| Formula | Symmetry | System | Theory | Result |
|---|---|---|---|---|
| Ac2CuPdO6 | P21/c | - | r2SCAN+U | volume 13 Å³ per atom |
| LaMnRu | Imma, No. 74 | - | r2SCAN | volume 20 Å³ per atom |
| SrCrF6 | R-3 | - | r2SCAN+U shifted to the HSE06 gap | onset of direct absorption at 1 per μm 3.35 eV; calculated onset above band gap 0.13 eV; onset of direct absorption at 10 per μm 5.29 eV; direct absorption at 589 nm 0.00 per μm; efficiency of an ideal solar cell 0.5 μm thick by direct absorption 0.9 % |
| CuNi5S8 | F-43m | - | r2SCAN | bulk modulus 105 GPa |
| CrCo2InC | P4/mmm, No. 123 | - | r2SCAN | permittivity at 633 nm (ε1) 2.7; permittivity at 633 nm (ε2) 18 |
| Au7Sn5 | P-1, No. 2 | - | r2SCAN | nearest neighbours (Au–Sn) 2.74 Å |
| CuCr(NH3)4O4 | C2/c, No. 15 | - | r2SCAN+rVV10 | electron mass (along a) 15 m_e; electron mass (along b) 18 m_e; electron mass (normal to the ab plane) 27 m_e |
| Ta4CoCu | P4/mcc, No. 124 | - | r2SCAN | colour CIELAB (L*) 80; colour CIELAB (a*) -3; colour CIELAB (b*) 2; colour CIELAB (C*) 4 |
| Ba4NpSe6 | R-3c, No. 167 | - | r2SCAN+rVV10 | energy above hull 0.0 meV/atom; cohesive energy 4.94 eV/atom; density 5.79 g/cm³; formation energy with spin-orbit coupling -2.208 eV/atom |
| Fe3Ir | P4/mmm | - | r2SCAN | energy of formation -0.2 eV per atom |
| Sb3SeI4Cl3 | P3m1, No. 156 | - | r2SCAN+rVV10 | nearest neighbours (Sb–Cl) 2.69 Å; nearest neighbours (Sb–Se) 2.76 Å; nearest neighbours (Sb–I) 3.03 Å |
| Na2CeInSe4 | P2/m, No. 10 | - | r2SCAN+rVV10 | resistivity times mean free path along worst axis 364 ×10⁻¹⁶ Ω m²; spin polarisation of current 0.0 % |
| Y2Ru5SiB2 | P4/mbm, No. 127 | Ru-99 Mossbauer data | r2SCAN | mean isomer shift against Ru metal -0.29 mm/s |
| Cs2RbP2 | C2/c, No. 15 | - | r2SCAN+rVV10 | field gradient Vzz (Cs) -7.35 ×10²¹ V/m²; field gradient's asymmetry (Cs) 0.89; quadrupole coupling size (Cs) 0.610 MHz; highest NQR line (Cs) 0.119 MHz; field gradient Vzz (Rb) -5.18 ×10²¹ V/m²; field gradient's asymmetry (Rb) 0.60 |
| CaTeO4 | P2/c, No. 13 | - | r2SCAN | nearest neighbours (Te–O) 1.84 Å; nearest neighbours (Ca–O) 2.28 Å |
| GaC3NH12 | R3m, No. 160 | - | r2SCAN+rVV10 | mean Bader basin volume (N) 8.8 Å³; mean Bader basin volume (H) 8.7 Å³; mean Bader basin volume (Ga) 16.0 Å³; mean Bader basin volume (C) 8.9 Å³ |
| ZnPtAsO6 | P-31c, No. 163 | - | r2SCAN | states at Fermi level with spin-orbit coupling 0.49 per eV per atom |
| Fe3Ni4Pt4 | Immm | - | r2SCAN | electrons per atom (filled shells, Fe 3d) 6.5; band centre from the Fermi level (filled shells, Fe 3d) -3.53 eV; electrons per atom (filled shells, Ni 3d) 8.8; band centre from the Fermi level (filled shells, Ni 3d) -2.09 eV; electrons per atom (filled shells, Pt 5d) 9.1; band centre from the Fermi level (filled shells, Pt 5d) -3.85 eV |
| Sr2Sn2Bi | Cmmm, No. 65 | - | r2SCAN+rVV10 | field gradient Vzz (Sr) -2.63 ×10²¹ V/m²; field gradient's asymmetry (Sr) 0.76; quadrupole coupling size (Sr) 19.4 MHz; highest NQR line (Sr) 3.08 MHz; field gradient Vzz (Sn) -15.1 ×10²¹ V/m²; field gradient's asymmetry (Sn) 0.21 |
| La2NiPt | Amm2, No. 38 | - | r2SCAN | energy of formation -0.8 eV per atom |
| Au(SeH)Se | C2/m | - | r2SCAN+rVV10 | nearest neighbours (H–Se) 1.52 Å; nearest neighbours (Au–Se) 2.47 Å |
| NaSrP3O9 | P-1, No. 2 | - | r2SCAN shifted to the HSE06 gap | onset of direct absorption at 1 per μm 8.17 eV; calculated onset above band gap 0.69 eV; onset of direct absorption at 10 per μm 9.33 eV; direct absorption at 589 nm 0.00 per μm; efficiency of an ideal solar cell 0.5 μm thick by direct absorption 0.0 % |
| HfNiAl | P-62m, No. 189 | - | r2SCAN | states at Fermi level with spin-orbit coupling 0.31 per eV per atom; cohesive energy with spin-orbit coupling 5.40 eV/atom |
| Tl3Pb2UTe6 | C2/m, No. 12 | - | r2SCAN+rVV10 | nearest neighbours (U–Te) 3.00 Å; nearest neighbours (Pb–Te) 3.23 Å; nearest neighbours (Tl–Te) 3.36 Å |